First-principles data

According to HSE06-D3//r²SCAN+rVV10, AlMe adsorbed on α-cristobalite SiO2(101) with 4.9 single silanols per nm² (non-dissociative adsorption, θ = 0.61 nm⁻²) (remark: the same calculation in r2SCAN+rVV10 missed its lab check) has an adsorption energy E_ads (negative = exothermic) of -0.84 eV.